First-principles data

amorphous InGaZnO4 (a-InGaZnO4), O atom (bonded to 1 In and 2 Ga; 3.79 Å from the defect) at an O vacancy holding one H (charge -1; as H on metal; the missing O was bonded to 2 Ga and 1 Zn; nearest metals Ga at 1.5 Å, Ga at 1.5 Å, Zn at 2.0 Å, Zn at 3.8 Å and In at 3.8 Å) by r2SCAN (remark: such values missed their lab check; a learned potential made the glass; metals trap two of the electrons, and in HSE06 such forms are almost never as stable as charge +1) -> nuclear quadrupole coupling constant C_Q of ¹⁷O 5.04 MHz, quadrupolar asymmetry parameter ηQ 0.50
amorphous InZnO_x (In/Zn = 1/1), In atom (bonded to 6 O at 2.12 to 2.30 Å), quenched, defect-free, sample ID 6 by r2SCAN (remark: such values missed their lab check, which had only other elements; a learned potential made the glass) -> ¹¹⁵In C_Q -163 MHz, quadrupolar asymmetry parameter ηQ 0.58
rearranged form of fluorinated α-Al2O3(1-102), with terminal F and bridging F, after replacing 4.9 O per nm² by 2 F each, reaction O(surface) + 2 HF(g) → 2 F(surface) + H2O(g), 1.22 nm² cell by r2SCAN+rVV10 (remark: not checked against measurements; a rebuilt layer, which a real surface needn't reach) -> mean energy of reaction for building up this coverage from zero -1.78 eV, average reaction energy from 3.3 per nm² to this coverage -1.75 eV
Si (space group Fd-3m, No. 227), gallium interstitial at the Lomer edge dislocation, Burgers vector 1/2⟨110⟩, line along ⟨110⟩, glide plane (001), core structure: 5/7 ring, one defect per 15.4 Å of line by r2SCAN (remark: this method missed its lab check; the crystal between the cell's cores is strongly sheared) -> Eb to the dislocation (Eb > 0 attractive), EF − E_VBM = 0.21 eV 1.37 eV, Eb to the dislocation (Eb > 0 attractive), EF − E_VBM = 0.54 eV 1.55 eV
Ge (space group Fd-3m, No. 227), Ge-site As impurity at the 90-degree Shockley partial dislocation, Burgers vector 1/6⟨112⟩, line along ⟨110⟩, glide plane (111), core structure: glide set, with the single-period reconstruction, one defect per 16.1 Å of line by r2SCAN -> dNN(As), bulk, q = +1 2.50 Å, net charge on the arsenic atom from Löwdin population analysis, for the bulk defect with total charge +1 0.08 e
zinc-blende GaAs, Pt interstitial, neutral point defects, number density 1·10²⁰ cm⁻³ by r2SCAN + T-matrix and Boltzmann transport (remark: this method missed its lab check; rough, as an atom is too loosely held to be harmonic) -> suppression of the phonon thermal conductivity at room temperature 62 %, defect-induced thermal resistivity at room temperature 38 m K/kW
InSb:Ge (F-43m, N_Ge = 2.3×10²⁰ cm⁻³, 1.56% of Sb sites), neutral dopant repeated periodically, cell clamped at the dopant-free r2SCAN+rVV10 lattice, SO coupling ignored by TASK on r2SCAN geometries (remark: the same calculation in HSE06 missed its lab check) -> doping-induced increase in optical bandgap 0.250 eV, optical effective mass of holes m*_opt 0.356 m0, ωp (unscreened) 0.935 eV
Pd2Si (palladium silicide) (space group P-62m, No. 189), C bound to the Si vacancy, minimum-energy Si site, C bound to 6 Pd, vacancy formation energy included, C precursor CH4 liberating H2, Si referenced to the pure element by r2SCAN+rVV10 on rescaled r2SCAN geometries (remark: not checked against measurements) -> solution energy E_sol excluding zero-point energy 5.52 eV, ΔE_sol (with r2SCAN ZPE correction) 4.91 eV
bare, unpassivated (001) surface of the C54 polymorph of TiSi2, C atom (in C3CoO3; bonded to O and Co, and to Si and Ti of the surface) of reacted Co(CO)3(NO) (split into C3CoO3 (on Si and Ti), N (on Si and Ti) and O (on Si and Ti)), coverage = 0.64/nm2 by r2SCAN ΔSCF on r2SCAN+rVV10 geometries (remark: its lab check passed, but had no case like this; the thin slab distorts; the surface is metastable, as it has a lower form; other products may be lower) -> C 1s BE (vs. EF, one-point calibration to experiment) 285.50 eV
amorphous InZnO_x (In/Zn = 1/2), In atom (bonded to 5 O and 1 H; to 5 O without the defect; 2.04 Å from the defect) at interstitial H (charge -1; as H on metal; nearest metals In at 1.9 Å, In at 2.0 Å, Zn at 2.8 Å, In at 2.9 Å and Zn at 3.1 Å) by r2SCAN (remark: such values missed their lab check, which had only other elements; a learned potential made the glass; usually not the lowest form at this charge) -> ¹¹⁵In C_Q 162 MHz, quadrupolar asymmetry parameter ηQ 0.80
amorphous In-Ga-Zn-O (In:Ga:Zn = 5:1:6), O atom (neighbours Zn at 1.83 Å (which has 3 O), Zn at 1.89 Å (4 O), Zn at 2.00 Å (4 O); 2.74 Å from the defect) at an O vacancy (charge +1; the missing O was bonded to 2 In and 2 Zn; nearest metals Zn at 2.1 Å, In at 2.1 Å, Zn at 2.2 Å, In at 2.3 Å and Ga at 3.7 Å) by r2SCAN (remark: a learned potential made the glass; the structure isn't a minimum in HSE06; it may ionize in a larger cell; this form is never the stable one in HSE06) -> spin-up minus spin-down s-electron count in the atomic PAW sphere 0.005 electrons, atomic p spin population (PAW sphere) 0.030 electrons
gaseous As(NEtMe)2(OH)⁺, doublet, cation of: bis(ethylmethylamino)(hydroxy)arsine by ωB97X-D3(BJ) -> charge on the As atom from Hirshfeld population analysis (HPA) 0.48 e, least positive Hirshfeld charge on one ethylmethylamido ligand 0.10 e, most positive Hirshfeld charge on one ethylmethylamido ligand 0.48 e, Hirshfeld charge of the hydroxo ligand -0.06 e, As Hirshfeld spin population 0.02, lowest Hirshfeld spin population on one ethylmethylamido ligand 0.05
θ-TaN(0001), with a full layer of NH in the places of the next N, Ta atom (in Cl3Ta; bonded to 3 Cl, and to 3 N of the surface) of the adsorbed product of the step N-TaCl4* + H → N-TaCl3* + HCl (earlier: TaCl5 binds at N-H and loses Cl as HCl), coverage 1.12 per nm² by RPBE ΔSCF on r2SCAN+rVV10 geometries (remark: its lab check passed, but had no case like this; an idealized termination; the program warned about the relaxation's electronic state; the slab is probably too thin, so it may be 0.4 eV off; the product may have lower forms; less sure for a transition metal in a compound) -> Ta 4f7/2 binding energy shift relative to the substrate peak 0.81 eV
amorphous In-Ga-Zn oxide (In:Ga:Zn = 4:1:1), In atom (bonded to 6 O; 2.80 Å from the defect) at interstitial H (charge +1; as a hydroxyl; nearest metals In at 2.7 Å, Zn at 2.7 Å, Zn at 2.8 Å, In at 2.8 Å and In at 2.9 Å) by r2SCAN (remark: such values missed their lab check, which had only other elements; a learned potential made the glass) -> ¹¹⁵In C_Q 170 MHz, quadrupolar asymmetry parameter ηQ 0.60
wet-etch step in which HF in water breaks the Ta-O bond of the Ta2O5 cluster model TaO(OH)2-OTaO(OH)2, 1 M etchant, 2 more waters treated explicitly, bond from the metal to the incoming group forms first by ωB97M-V/C-PCM//B3LYP-D4 (remark: this method missed its lab check; in ωB97M-V/SMD it lies below a neighboring minimum, so is no barrier from that side; includes the metal's uptake of water; the metal may hold too few waters; forms with a further bridge, which can be much lower, were left out) -> free energy of TS1 (Ta–F formation with H transfer) relative to the isolated reactants at 25 °C -70.0 kJ/mol
V2N (vanadium nitride) (space group P-31m, No. 162), migration of the Pt interstitial by r2SCAN -> Q_Bader(Pt), lowest-energy state -1.75 e, Pt magnetic moment in the lowest-energy configuration 0 Bohr magnetons, defect-induced volume change upon relaxation, lowest-energy state 20.9 Å^3, shortest Pt-V distance in the lowest-energy state 2.26 Å